single Cu adatom on a pseudomorphic Zn bilayer on Cu(111) by transition-state theory on PBEsol with r²SCAN+rVV10's prefactor (remark: not checked against measurements; the adatom is metastable, as it's lower once it enters or rearranges the surface; the added element's arrangement is assumed; only a scale, as the barrier is under 3 kT) => rate constant k<sub>hop</sub>(25 °C) per path, easiest direction 5.2e+11 s⁻¹, rate constant k<sub>hop</sub>(100 °C) per path, easiest direction 7.1e+11 s⁻¹, rate constant k<sub>hop</sub>(250 °C) per path, easiest direction 1e+12 s⁻¹, rate constant k<sub>hop</sub>(400 °C) per path, easiest direction 1.2e+12 s⁻¹
single W adatom on Ru(0001) with 0.25 ML Ni substituted into the top layer by transition-state theory on RPBE with r²SCAN+rVV10's prefactor (remark: not checked against measurements; the added element's arrangement is assumed) => rate constant k<sub>hop</sub>(25 °C) per path, easiest direction 0.0029 s⁻¹, rate constant k<sub>hop</sub>(100 °C) per path, easiest direction 2.9 s⁻¹, rate constant k<sub>hop</sub>(250 °C) per path, easiest direction 7800 s⁻¹, rate constant k<sub>hop</sub>(400 °C) per path, easiest direction 610000 s⁻¹